calcium magnesium oxide Ca3MgO4 [Cmmm], Fe interstitial (Fe(i)) by r²SCAN, against HSE06's band edges -> donor transition level below the conduction band minimum 1.26 eV, deepest defect transition level, from the nearer of the VBM and CBM 2.42 eV
beta-ZnP2 [P21/c], Mo on P's site by r²SCAN, against HSE06's band edges -> donor transition level below the conduction band minimum 0.88 eV, acceptor ionization energy 1.21 eV, deepest defect transition level, from the nearer of the VBM and CBM 0.57 eV
bismuth magnesium oxide Bi2Mg4O9 [P-3c1], Ag replacing Mg (AgMg) by r²SCAN, against HSE06's band edges -> donor transition level below the conduction band minimum 0.82 eV, acceptor ionization energy 2.72 eV, deepest defect transition level, from the nearer of the VBM and CBM 0.96 eV
AgCuHgGeTe4 [I-4], As interstitial (As(i)) by a hydrogen-like model (on r²SCAN's band mass) (remark: a hydrogen-like estimate) -> donor transition level below the conduction band minimum 0.01 eV, deepest defect transition level, from the nearer of the VBM and CBM 0.01 eV
chalcopyrite BeSnP2, Bi replacing Sn (BiSn) by r²SCAN, against HSE06's band edges -> donor transition level below the conduction band minimum 0.90 eV, acceptor ionization energy 1.27 eV, deepest defect transition level, from the nearer of the VBM and CBM 0.75 eV
Mg2CdSeS2 [Cmc21], interstitial Ga by r²SCAN+rVV10, against HSE06's band edges -> donor transition level below the conduction band minimum 0.36 eV, acceptor ionization energy 3.08 eV, deepest defect transition level, from the nearer of the VBM and CBM 0.93 eV
CuGaOS [P21/c], Na interstitial (Na(i)) by a hydrogen-like model (on r²SCAN's band mass) (remark: a hydrogen-like estimate) -> donor transition level below the conduction band minimum 0.03 eV, deepest defect transition level, from the nearer of the VBM and CBM 0.03 eV
ZrO2 [Pca21], interstitial N by r²SCAN, against HSE06's band edges -> donor transition level below the conduction band minimum 3.41 eV, acceptor ionization energy 2.73 eV, deepest defect transition level, from the nearer of the VBM and CBM 2.73 eV
alacranite (As8S9), Na interstitial (Na(i)) by r²SCAN+rVV10, against HSE06's band edges -> donor transition level below the conduction band minimum 0.46 eV, acceptor ionization energy 2.13 eV, deepest defect transition level, from the nearer of the VBM and CBM 0.46 eV
lead tin telluride PbSnTe2 [R-3m], Fe interstitial (Fe(i)) by r²SCAN+rVV10, against HSE06's band edges -> donor transition level below the conduction band minimum 0.05 eV, deepest defect transition level, from the nearer of the VBM and CBM 0.21 eV
indium gallium aluminum oxide InGa2AlO6 [C2/c], Zn interstitial (Zn(i)) by a hydrogen-like model (on r²SCAN's band mass) (remark: a hydrogen-like estimate) -> donor transition level below the conduction band minimum 0.04 eV, deepest defect transition level, from the nearer of the VBM and CBM 0.15 eV
WZ indium arsenide, Mg interstitial (Mg(i)) by a hydrogen-like model (on r²SCAN+rVV10's band mass) (remark: a hydrogen-like estimate) -> donor transition level below the conduction band minimum 0.00 eV, deepest defect transition level, from the nearer of the VBM and CBM 0.01 eV